At the HISS level, Sn on Zn's site with added H near the interface of amorphous Al2O3 on amorphous InGaZn4O7 (2.3 Å into the amorphous InGaZn4O7 from interface 1) (remark: one site in one model; one charge is only metastable; the glass itself may hold the carrier; the same calculation in HSE06 missed its lab check) shows a (+3/+2) charge transition level above the VBM of amorphous InGaZn₄O₇ of 3.64 eV.